First-principles data

Calculations on MoO2Cl2 adsorbed on a full inhibitor layer of (dimethylamino)dimethyl(3,3,3-trifluoropropyl)silane (bound by SiMe2(C2H4CF3)(NMe2) → SiC7H15NF3* + ½ H2; 2.0 per nm²), less one molecule per cell, on clean Mo(110) surface (surface cell area 1.54 nm², p = 10 Pa) with transition-state theory on r2SCAN+rVV10 (remark: not checked against measurements; with estimated vibrations) yield a log10 of the equilibrium fractional coverage by the intact molecule at 400 °C, ignoring reactions of 0.0.
Calculations on the reaction [C4H9S]* + HfCl4 → Cl* + [C4H9S]HfCl3 at a full inhibitor layer of butanethiol (bound by BuSH + NH2* → C4H9S* + NH3; 3.8 per nm²), less one molecule per cell, on aminated m-HfO2(001) with 3.8 bridging NH2/nm² and 3.8 bridging OH/nm² (surface cell area 1.06 nm², p = 10 Pa) with transition-state theory on ωB97M-V//r2SCAN+rVV10 (remark: not checked against measurements; in the adsorbed product the ligand only bridges to the surface; no saddle was found; the product can fall back, so it assumes a further step that takes 1 s; the products lie above the transition state; the slab has a lower form; with estimated vibrations) yield a log10 of the net turnover frequency in s⁻¹ at 150 °C, neglecting competing reactions of -9.1, a log10 of the net turnover frequency in s⁻¹ at 250 °C, neglecting competing reactions of -7.3 and a log10 of the net turnover frequency in s⁻¹ at 350 °C, neglecting competing reactions of -4.7.
Calculations on H2 adsorbed on a full inhibitor layer of trimethoxy(phenyl)silane (bound by SiPh(OMe)3 → SiC8H11O2* + CH3O*; 1.1 per nm²) on bare TiN(100) (1.78 nm² cell, gas at 10 Pa) with transition-state theory on optB88-vdW//r2SCAN+rVV10 (remark: r2SCAN+rVV10 missed its lab check on layers' densities and losses) yield a log10 of the equilibrium fractional coverage by the intact molecule at 250 °C, ignoring reactions of -8.9.
Calculations on the reaction Mo(CO)2(NO)* + H2 → Mo(CO)(NO)(H2)* + CO on amorphous SiO2 with 4.1 OH per nm², carrying the product of O-H* + Mo(MeCp)(CO)2(NO) → O-Mo(CO)2(NO)* + MeCpH (supercell area of 1.45 nm²) with ωB97M-V//r2SCAN+rVV10 (remark: not checked against measurements; one patch of a glass that a learned potential made; the saddle may be that of another motion; the slab has a lower form) yield an Ea from the adsorbed state of 1.22 eV and a transition-state energy relative to the separated reactants of 0.88 eV.
Calculations on the reaction Mo(NtBu)2(NMe2)* + H2 → MoH(NtBu)2* + HNMe2 on Cu2O(100) with 5.6 bridging OH per nm² (a model of copper's native oxide), carrying the product of O-H* + Mo(NtBu)2(NMe2)2 → O-Mo(NtBu)2(NMe2)* + HNMe2 (supercell area of 1.43 nm²) with rev-vdW-DF2//r2SCAN+rVV10 (remark: not checked against measurements; a higher saddle may lie on the way; an approximate top, which may be no true saddle) yield an Ea from the adsorbed state of 0.91 eV and a transition-state energy relative to the separated reactants of 0.83 eV.
With transition-state theory on rev-vdW-DF2//r2SCAN+rVV10, we obtain for the reaction Hf(NMe2)4 → Hf(NMe2)3* + NMe2* (Hf(NMe2)4 = tetrakis(dimethylamido)hafnium) at a full inhibitor layer of (tert-butyl)(dimethylamino)dimethylsilane (bound by SiMe2(tBu)(NMe2) → SiC8H20N* + ½ H2; 2.0 per nm²) on bare W(110) (1.48 nm² cell, gas at 10 Pa) (remark: not checked against measurements; a higher saddle may lie on the way; the inhibitors move aside, over an unknown barrier; the product can fall back, so it assumes a further step that takes 1 s; with estimated vibrations) a log10 of the net turnover frequency in s⁻¹ at 150 °C, neglecting competing reactions of -40.5, a log10 of the net turnover frequency in s⁻¹ at 250 °C, neglecting competing reactions of -36.1 and a log10 of the net turnover frequency in s⁻¹ at 350 °C, neglecting competing reactions of -33.5.
Calculations on bis(ethylcyclopentadienyl)ruthenium adsorbed on a full inhibitor layer of 1,3-diisopropylimidazol-2-ylidene (bound by IiPr → C9H15N2* + ½ H2; 1.9 per nm²) on clean Ru(0001) surface (surface cell area 1.57 nm², p = 10 Pa) with transition-state theory on optB88-vdW//r2SCAN+rVV10 (remark: not checked against measurements; with estimated vibrations) yield a log10 of the equilibrium fractional coverage by the intact molecule at 250 °C, ignoring reactions of -6.6.
With r2SCAN+rVV10, we obtain for the reaction Ru(dmbd)(CO)2* + H2 → Ru(dmbd)(CO)(H2)* + CO on hydroxylated monoclinic ZrO2(-111), with 4.5 bridging OH per nm², carrying the product of Ru(dmbd)(CO)3 → Ru(dmbd)(CO)2* + CO (supercell area of 1.33 nm²) a Bader atomic charge of the Ru atom taking part in the reaction, at the transition state of 0.81 e and a Bader atomic charge of the C atom taking part in the reaction, at the transition state of 0.97 e.
Calculations on the reaction Mo(MeCp)(CO)(NO)* + H2 → MoH(CO)(NO)* + MeCpH on AlN(0001), with NH2 on three in four of the top Al atoms and NH3 on the rest, carrying the product of Mo(MeCp)(CO)2(NO) → Mo(MeCp)(CO)(NO)* + CO (surface cell area 1.00 nm², p = 10 Pa) with transition-state theory on optB88-vdW//r2SCAN+rVV10 (remark: not checked against measurements; the adsorbed and transition states count from slightly different forms of the surface; the polar slab has an unscreened field; the reference surface relaxed to a lower form) yield a decadic logarithm of the rate coefficient in s⁻¹ for reaction out of the adsorbed state at 250 °C of -3.4.
With ωB97M-V//r2SCAN+rVV10, we obtain for the reaction Ru(PhEt)(Et-chd) → Ru(PhEt)* + Et-chd (Ru(PhEt)(Et-chd) = (1-ethyl-1,4-cyclohexadiene)(ethylbenzene)ruthenium) on amorphous Si3N4 with 4.3 F and 4.3 NH per nm² (1.16 nm² cell) (remark: not checked against measurements; its edge-sharing tetrahedra may be unusually reactive; one patch of a glass that a learned potential made; the slab has a lower form) a reaction energy before product desorption, relative to the separated reactants of -0.26 eV, an energy of the separated products relative to the separated reactants of 0.30 eV and a product desorption energy of 0.55 eV.
With transition-state theory on rev-vdW-DF2//r2SCAN+rVV10, we obtain for the reaction MoCl5 → MoCl4* + Cl* at a full inhibitor layer of trimethoxy(propyl)silane (bound by Si(nPr)(OMe)3 → SiC6H15O3* + ½ H2; 1.4 per nm²), less one molecule per cell, on clean Co(0001) surface (surface cell area 1.47 nm², p = 10 Pa) (remark: not checked against measurements; an unconfirmed saddle; its electronic state is in doubt; other bonds change too; the product can fall back, so it assumes a further step that takes 1 s; with estimated vibrations) a log10 of the net turnover frequency in s⁻¹ at 250 °C, neglecting competing reactions of 4.1, a log10 of the net turnover frequency in s⁻¹ at 400 °C, neglecting competing reactions of 3.9 and a log10 of the net turnover frequency in s⁻¹ at 550 °C, neglecting competing reactions of 3.4.
Calculations on the reaction O-H* + MoO2Cl2 → O-MoO2Cl* + HCl at a full inhibitor layer of octylphosphonic acid (bound by OctPO3H2 → OctPO3H2*; 4.5 per nm²) on amorphous Al2O3 with 7.2×10¹⁴ OH/cm² (supercell area of 1.11 nm²) with optB88-vdW//r2SCAN+rVV10 (remark: not checked against measurements; one patch of a glass that a learned potential made; the reference layer relaxed to a lower form; the slab has a lower form) yield an energy of the separated products relative to the separated reactants of 2.20 eV.
Calculations on the reaction HfCl4 → HfCl3* + Cl* at a full inhibitor layer of 1,3-diisopropylimidazol-2-ylidene (bound by IiPr → IiPr*; 1.3 per nm²), less one molecule per cell, on clean Cu(111) surface (supercell area of 1.48 nm²) with r2SCAN+rVV10 yield a Bader atomic charge of the Cu atom taking part in the reaction, at the transition state of 0.02 e, a Bader atomic charge of the Hf atom taking part in the reaction, at the transition state of 2.19 e and a Bader atomic charge of the Cl atom taking part in the reaction, at the transition state of -0.60 e.
Calculations on the reaction Mo(PhEt)2 → Mo(PhEt)* + PhEt (Mo(PhEt)2 = bis(ethylbenzene)molybdenum) on OH-passivated 4H-SiC(0001) (one Si–OH bond per topmost Si) (surface cell area 0.98 nm², p = 10 Pa) with transition-state theory on rev-vdW-DF2//r2SCAN+rVV10 (remark: this method missed its lab check on sticking probabilities; a lower path may exist; an electron probably moves on adsorption; crowded by its periodic images; on the hexagonally stacked one of this polytype's two terraces; the path was followed in a higher electronic state; the saddle covers only part of the step; the saddle may be that of another motion) yield an Arrhenius activation energy at 250 °C, relative to the adsorbed state of 2.36 eV and a decadic logarithm of the rate coefficient in s⁻¹ for reaction out of the adsorbed state at 250 °C of -9.4.
Calculations on the reaction O-H* + Hf(NMe2)4 → O-Hf(NMe2)3* + HNMe2 (Hf(NMe2)4 = tetrakis(dimethylamido)hafnium) on Si0.5Ge0.5(100) with OH on each dimer's Si and H on its Ge, on alternate sides of the row (surface cell area 1.22 nm², p = 10 Pa) with transition-state theory on r2SCAN+rVV10 (remark: not checked against measurements; an upper limit; one random arrangement of the alloy) yield an Ea for desorption of the gaseous product (Arrhenius, 250 °C) of 0.71 eV, a log10(A_des / s⁻¹) for the gaseous product at 250 °C of 18.7 and a log10[k_des(product) (s⁻¹)] at 250 °C of 11.9.
Calculations on the reaction Si-H* + MoO2(acac)2 → Si-MoO2(acac)* + Hacac (MoO2(acac)2 = bis(acetylacetonato)dioxomolybdenum) on Si(100)-(2×1), with one H on each dimer atom (2.36 nm² cell, gas at 10 Pa) with transition-state theory on rev-vdW-DF2//r2SCAN+rVV10 (remark: this method missed its lab check on sticking probabilities; with estimated vibrations) yield a log10 of the net turnover frequency in s⁻¹ at 150 °C, neglecting competing reactions of -18.1, a log10 of the net turnover frequency in s⁻¹ at 250 °C, neglecting competing reactions of -15.1, a log10 of the net turnover frequency in s⁻¹ at 350 °C, neglecting competing reactions of -13.1 and a log10 of the net turnover frequency in s⁻¹ at 450 °C, neglecting competing reactions of -11.6.
With r2SCAN+rVV10, we obtain for the reaction MoO2Cl2 → MoO2Cl* + Cl* on bare β-Mo2N(001) (1.44 nm² cell) (remark: its electronic state is in doubt; r2SCAN+rVV10's magnetism here may be an artefact; the slab has a lower form) a dTS(Mo–Cl) of the bond cleaved in the reaction of 3.31 Å, a lower bound for the imaginary normal-mode frequency of the first-order saddle point of 89 1/cm and a ΔZPE‡ relative to the separated reactants of 0.02 eV.
Calculations on the reaction MoCl5 → MoCl4* + Cl* at a full inhibitor layer of aniline (bound by aniline + OH* → C6H6N* + H2O; 4.9 per nm²), less one molecule per cell, on hydroxylated wurtzite ZnO(0001), with 5.6 bridging OH per nm² (1.44 nm² cell) with rev-vdW-DF2//r2SCAN+rVV10 (remark: not checked against measurements; the inhibitors move aside, over an unknown barrier; the polar slab has an unscreened field; the top may be a constrained point on the way into the layer; the top of the way in, as none of the reaction's own was located) yield a transition-state energy relative to the separated reactants of -0.19 eV and a ΔETS, inhibited minus uninhibited surface, each at its best site of 3.58 eV.
Calculations on MoCl5 adsorbed on a full inhibitor layer of 3-hexyne (bound by hexyne → C6H10*; 0.6 per nm²) on disordered RuO2 layer on Ru(0001), with 3.8 OH per nm² (a model of ruthenium's native oxide) (1.57 nm² cell, gas at 10 Pa) with transition-state theory on rev-vdW-DF2//r2SCAN+rVV10 (remark: not checked against measurements; its electronic state is in doubt; one patch of a glass that a learned potential made; with estimated vibrations) yield a log10 of the equilibrium fractional coverage by the intact molecule at 400 °C, ignoring reactions of -3.4.
Calculations on (cyclopentadienyl)tris(dimethylamido)hafnium adsorbed on bare TaN(100), cubic phase, distorted (surface cell area 1.54 nm², p = 10 Pa) with transition-state theory on optB88-vdW//r2SCAN+rVV10 (remark: not checked against measurements; a structure isn't fully relaxed; includes a rearrangement of the surface; its electronic state is in doubt; the ideal slab's distortion is peculiar to this cell) yield a log10 of the equilibrium fractional coverage by the intact molecule at 250 °C, ignoring reactions of 0.0.
Calculations on the reaction MoCl5 → MoCl4* + Cl* at a full inhibitor layer of acetic acid (bound by AcOH + OH* → C2H3O2* + H2O; 4.1 per nm²), less one molecule per cell, on Mo native oxide, modeled as a-MoO3 with 4.1 OH/nm² (surface cell area 1.46 nm², p = 10 Pa) with transition-state theory on r2SCAN+rVV10 (remark: not checked against measurements; a product has no bond to the surface, and might desorb; a structure isn't fully relaxed; from a constrained structure, not a true saddle; may be too low, as electrons probably enter the slab's coarsely sampled conduction band; one patch of a glass that a learned potential made; the product can fall back, so it assumes a further step that takes 1 s; the reference layer relaxed to a lower form; with estimated vibrations) yield a log10 of the net turnover frequency in s⁻¹ at 250 °C, neglecting competing reactions of -3.5, a log10 of the net turnover frequency in s⁻¹ at 400 °C, neglecting competing reactions of -5.8 and a log10 of the net turnover frequency in s⁻¹ at 550 °C, neglecting competing reactions of -7.2.
With transition-state theory on HSE06-D3(BJ)//r2SCAN+rVV10, we obtain for MoO2Cl2 adsorbed on a full inhibitor layer of aniline (bound by aniline + OH* → C6H6N* + H2O; 3.6 per nm²), less one molecule per cell, on wurtzite CoO(0001) with 5.7 bridging OH per nm² (a model of native cobalt oxide) (surface cell area 1.40 nm², p = 10 Pa) (remark: not checked against measurements; with estimated vibrations) a log10 of the equilibrium fractional coverage by the intact molecule at 400 °C, ignoring reactions of 0.0.